DFT results

antiperovskite Y₃SnC by r2SCAN meta-GGA → density of states at the Fermi level with spin-orbit coupling 0.44 per eV per atom
hafnium zinc carbide (Hf₂ZnC) (R3m) by r2SCAN meta-GGA → density of states at the Fermi level with spin-orbit coupling 0.66 per eV per atom, cohesion energy calculated with SO coupling 5.86 eV atom⁻¹
HfTi4Rh (C2/m) by r2SCAN meta-GGA → density of states at the Fermi level with spin-orbit coupling 0.81 per eV per atom, cohesion energy calculated with SO coupling 5.29 eV atom⁻¹
La2Pt8Sb (Amm2) by r2SCAN meta-GGA → density of states at the Fermi level with spin-orbit coupling 0.49 per eV per atom
lanthanum ruthenium gold nitride (La₂RuAuN) (P4/mmm) by r2SCAN meta-GGA → density of states at the Fermi level with spin-orbit coupling 0.42 per eV per atom
SrIr₂Al₉ intermetallic (P6/mmm) by r2SCAN meta-GGA → density of states at the Fermi level with spin-orbit coupling 0.12 per eV per atom
Sn4Sb3 (R-3m) by r2SCAN+rVV10 → density of states at the Fermi level with spin-orbit coupling 0.31 per eV per atom
LaPd3Au9 (C2/m) by r2SCAN meta-GGA → density of states at the Fermi level with spin-orbit coupling 0.30 per eV per atom